Computed values

When CaLaScO4 [C2/m] is calculated with GGA-PBE, the net spin moment is 0.00 Bohr magnetons per atom.
When monoclinic LuCu2ScS4 [P2/m] is calculated with HSEsol, the net spin moment is 0.00 Bohr magnetons per atom.
When monoclinic WMn3B4 [Cm] is calculated with GGA-PBE, the net spin moment is 0.00 Bohr magnetons per atom.
When tetragonal Ta2Co [I4/mcm] is calculated with r²SCAN, the net spin moment is 0.00 Bohr magnetons per atom.